Ag2ZnAl (P4/mmm)
functional: r2SCAN
elastic constant (C11): 189 GPa
elastic constant (C12): 39.8 GPa
elastic constant (C13): 104 GPa
elastic constant (C33): 128 GPa
elastic constant (C44): 72.6 GPa
elastic constant (C66): 5.6 GPa

Y2AlB2 (Cmmm)
functional: r2SCAN
elastic constant (C44): 118 GPa
elastic constant (C55): 117 GPa
elastic constant (C66): 115 GPa

C4H12Br4CuN2 (C2/c, No. 15)
functional: r2SCAN+rVV10
elastic constant (C11): 32.5 GPa
elastic constant (C12): 17.1 GPa
elastic constant (C13): 12.5 GPa
elastic constant (C22): 19.4 GPa
elastic constant (C23): 11.0 GPa
elastic constant (C33): 23.6 GPa

Zr2Zn2C (R-3m)
functional: r2SCAN
elastic constant (C11): 220 GPa
elastic constant (C12): 56.9 GPa
elastic constant (C13): 81.9 GPa
elastic constant (C33): 93.8 GPa
elastic constant (C44): 71.3 GPa
elastic constant (C14): 19.1 GPa